Calculated properties

lead hydroxide iodide (space group Pnma) by GW (G0W0 from r2SCAN) → theoretical minimum vertical gap between the valence and conduction bands 4.43 eV, QP weight at the VBM 0.78, spectral weight of the quasiparticle peak at the CBM 0.81, theoretical band gap including spin-orbit coupling 3.80 eV, theoretical Eg^dir (with SOC) 3.87 eV